Simulation summary

Crystal & Space group & Case & Method & Result & observed \\
\hline
AlGe3N5 & C2/m & - & r2SCAN & decomposition energy (negative if stable) 50 meV atom⁻¹ & - \\
Y-Mg-Fe compound Y4MgFe & F-43m & - & r2SCAN & shear modulus G 17 GPa; elastic modulus 44 GPa & - \\
SnCF8 & Pc & - & r2SCAN & calculated band gap 4.8 eV & - \\
cobalt hafnium selenide CoHf2Se6 & P-3m1 & - & r²SCAN+rVV10 & volume 23 Å³/atom & - \\
calcium magnesium iron telluride CaMgFeTe3 & P-1 & - & r2SCAN & site magnetic moment (max.) 3.25 Bohr magnetons; spontaneous magnetization 0.00 T; absolute DOS spin polarization at EF 0.00 %; E(lowest non-FM order) − E(FM) -204 meV per magnetic atom & - \\
Lu2MgTaO5N & Pc & - & r²SCANh & volume 12 Å³/atom & - \\
zirconium oxide ZrO2 & Pa-3 & - & r2SCAN & ΔHf -3.6 eV per atom & ZrO2 (baddeleyite, P21/c): formation enthalpy = -1100.6 kJ/mol \\
Ag2InSbO6 & Imma & - & r²SCAN+rVV10 & site magnetic moment (max.) 0.30 Bohr magnetons; spontaneous magnetization 0.00 T; absolute DOS spin polarization at EF 95 %; E(lowest non-FM order) − E(FM) -7 meV per magnetic atom & - \\
manganese gold fluoride MnAuF3 & P1 & - & r²SCAN+U & theoretical density 7.48 g/cm^3; decomposition energy (negative if stable) 40 meV atom⁻¹; electronic DOS g(EF) 0.09 per eV per atom & - \\
barium lanthanum niobium oxide BaLaNbO5 & P1 & - & r2SCAN & theoretical density 6.27 g/cm^3; decomposition energy (negative if stable) 30 meV atom⁻¹; cohesive energy Ec 6.67 eV per atom & - \\
zirconium vanadium chromium arsenide Zr4V3CrAs4 & P2_1/m & (201) face & r2SCAN & γ_surf 1.8 J m⁻² & - \\
Ti-Pt-Cu compound TiPtCu & I4mm & - & r2SCAN & ΔHf -0.7 eV per atom & - \\